Simulation summary

We ran r2SCAN on Ge2CSn3Si2 in Cm, #8 and found that its alloy formation enthalpy from the Cm parent compounds Ge3Sn3Si2 and C3Sn3Si2 is 56.36 meV atom⁻¹. When GeC2Sn3Si2 in P1, #1 is calculated with LDA (remark: doubtful: it includes the strain energy of another functional's geometry), the alloy formation enthalpy from the Cm parent compounds Ge3Sn3Si2 and C3Sn3Si2 is 22.75 meV atom⁻¹.